We ran r²SCAN on rhombohedral La2YCu2Ga2 in R-3m, no. 166 and found that its ρλ along the worst axis is 19.6 ×10⁻¹⁶ Ω m².
We ran r²SCAN on orthorhombic TaPtGe in Pnma, no. 62 and found that its ρλ along the worst axis is 27.8 ×10⁻¹⁶ Ω m².
We ran r²SCAN on Ca2La2Pd3 in R-3m and found that its ρλ along the worst axis is 20.3 ×10⁻¹⁶ Ω m².
We ran r²SCAN on orthorhombic LaEu2Pt3Pb3 in Amm2, no. 38 and found that its ρλ along the worst axis is 42.3 ×10⁻¹⁶ Ω m².
When Cu6Zn2Ge in P-1 is calculated with r²SCAN, the ρλ along the worst axis is 10.9 ×10⁻¹⁶ Ω m².
When Sc4Ga5Al in P4/m is calculated with r²SCAN, the ρλ along the worst axis is 18.1 ×10⁻¹⁶ Ω m².
When InSb2Se in R3m is calculated with r2SCAN+rVV10, the ρλ along the worst axis is 24.0 ×10⁻¹⁶ Ω m².
When Zr6PdBi2 in P-62m is calculated with r²SCAN, the ρλ along the worst axis is 62.2 ×10⁻¹⁶ Ω m².
We ran r²SCAN on orthorhombic Sr2Au3As in Fmmm, no. 69 and found that its ρλ along the worst axis is 273 ×10⁻¹⁶ Ω m².
We ran r²SCAN on hexagonal Sc3Zr3PdTe2 in P-62m, no. 189 and found that its ρλ along the worst axis is 83.1 ×10⁻¹⁶ Ω m².
We ran r²SCAN on tetragonal LaPt2CuAl in I-4m2, no. 119 and found that its ρλ along the worst axis is 19.0 ×10⁻¹⁶ Ω m².
We ran r²SCAN on orthorhombic La7In3N2 in Cmmm, no. 65 and found that its ρλ along the worst axis is 37.0 ×10⁻¹⁶ Ω m².
We ran r²SCAN on tetragonal MgPd4Ag4 in I4/mmm, no. 139 and found that its ρλ along the worst axis is 11.8 ×10⁻¹⁶ Ω m².
We ran r²SCAN on tetragonal Sr2CaAg3Sn4 in P-4m2, no. 115 and found that its ρλ along the worst axis is 155 ×10⁻¹⁶ Ω m².
When TaRh2Te6 in C2/m is calculated with r2SCAN+rVV10, the ρλ along the worst axis is 40.0 ×10⁻¹⁶ Ω m².
We ran r²SCAN on monoclinic UNp2HfN4 in P2/m, no. 10 and found that its ρλ along the worst axis is 38.1 ×10⁻¹⁶ Ω m².
We ran r²SCAN on monoclinic Sr3Pd3Au in C2/m, no. 12 and found that its ρλ along the worst axis is 55.6 ×10⁻¹⁶ Ω m².
When hexagonal DyHg3 in P63/mmc, no. 194 is calculated with r²SCAN, the ρλ along the worst axis is 15.2 ×10⁻¹⁶ Ω m².
When monoclinic Ti6NSe2 in C2/m, no. 12 is calculated with r²SCAN, the ρλ along the worst axis is 28.2 ×10⁻¹⁶ Ω m².
We ran r²SCAN on orthorhombic ScPt5 in Cmmm, no. 65 and found that its ρλ along the worst axis is 12.8 ×10⁻¹⁶ Ω m².
When monoclinic NbWMo in C2/m, no. 12 is calculated with r²SCAN, the ρλ along the worst axis is 8.60 ×10⁻¹⁶ Ω m².
When orthorhombic Y5P4Te in Immm, no. 71 is calculated with r²SCAN, the ρλ along the worst axis is 53.9 ×10⁻¹⁶ Ω m².
When TaW2 in Fmmm is calculated with r²SCAN, the ρλ along the worst axis is 10.7 ×10⁻¹⁶ Ω m².
We ran r²SCAN on orthorhombic Y2PtSe in Cmcm, no. 63 and found that its ρλ along the worst axis is 48.4 ×10⁻¹⁶ Ω m².